Q: What does DFT-r2SCAN give for RaCoO₃ (C2/m) (remark: the magnetic order is undecided)?
A: The total magnetic moment per atom is 0.20 Bohr magnetons per atom.

Task: estimate the the study of doping limits (r2SCAN+rVV10, against HSE06's band edges) result for epsilon-molybdenum trioxide.
Answer: p-type doping limit above the VBM 1.41 eV

Task: estimate the DFT-r2SCAN result for the Mg₆Pt (111) surface (Cmcm).
Answer: surface formation energy 0.90 J/m^2

Q: What does r2SCAN+rVV10 give for Li₅Sn₂Bi (P-3m1)?
A: The incompressibility is 30 GPa.

Task: estimate the r2SCAN+rVV10 result for the ordered CuGa₀.₅Al₀.₅S₂ (101) surface (I-4).
Answer: surface formation energy 0.73 J/m^2

Q: What does RPA, on RPBE's structures give for the ZrTaC₂ (10-14) surface (R-3m) (sites: 1)?
A: The adsorption energy ΔE_ads of H at the random-phase approximation (RPA) level is 0.08 eV.

Q: What does r2SCAN+U give for Mg₂MoO₄ (Pbca)?
A: The volume per atom is 10.9 Å³ per atom.

Q: What does DFT-r2SCAN give for the (121) surface of BaAu3In3 (Pmmn)?
A: The adsorption energy of the undissociated NH₃ molecule with the r²SCAN meta-GGA is -0.75 eV.